{"formula": "isolated Al atom adsorbed on 1L-WSe₂ at +1.5% biaxial strain", "xc": "r2SCAN+rVV10", "remark": "this method missed its lab check on barriers; may depend on the cell and k-mesh", "hopping barrier along the easiest diffusion direction [eV]": 0.230}
{"formula": "YAl3N4", "sg": "Cm", "case": "Er on Al's site, an ordered alloy, on the 2a site with 4 N neighbours at a mean 1.96 Å, with chemical potentials relative to the elements of 0 eV for Er and 0 eV for Al", "xc": "r2SCAN with HSE06 band edges", "remark": "the guest's 4f shell is frozen; not checked against measurements", "formation energy (charge 0, Fermi level at VBM) [eV]": -0.41, "formation energy (charge -1, Fermi level at VBM) [eV]": 3.81, "E_form (EF at midgap) [eV]": -0.41}